First-principles data

r²SCAN+rVV10 run on Na2Cd3Br8 (C2/m), at 300 K finished: median free path (heat carriers) = 12 nm, median speed (heat carriers) = 1.3 km/s, median lifetime (heat carriers) = 7.8 ps
r2SCAN run on BaRuSbO6 (P312), at 300 K finished: median free path (heat carriers) = 22 nm, median speed (heat carriers) = 2.5 km/s, median lifetime (heat carriers) = 11 ps
r2SCAN run on ordered Mg0.25Zn0.75S (P-43m), at 600 K finished: median free path (heat carriers) = 110 nm, median speed (heat carriers) = 2.9 km/s, median lifetime (heat carriers) = 38 ps
r2SCAN run on Ba2Hf7O16 (R-3), at 600 K finished: median free path (heat carriers) = 12 nm, median speed (heat carriers) = 2.9 km/s, median lifetime (heat carriers) = 3.7 ps
r2SCAN run on Sr2SnS3F2 (Pnma), at 600 K finished: median free path (heat carriers) = 13 nm, median speed (heat carriers) = 2.4 km/s, median lifetime (heat carriers) = 4.1 ps
r²SCAN+rVV10 run on 1T-PtS2 (P-3m1), at 300 K finished: median free path (heat carriers) = 190 nm, median speed (heat carriers) = 3.1 km/s, median lifetime (heat carriers) = 43 ps
r²SCAN+rVV10 run on Ba2TeSe (R-3m), at 300 K finished: median free path (heat carriers) = 30 nm, median speed (heat carriers) = 1.6 km/s, median lifetime (heat carriers) = 16 ps
r2SCAN run on Ba3Cu3Sc4O12 (I4/mcm), at 300 K finished: median free path (heat carriers) = 23 nm, median speed (heat carriers) = 2.6 km/s, median lifetime (heat carriers) = 9.7 ps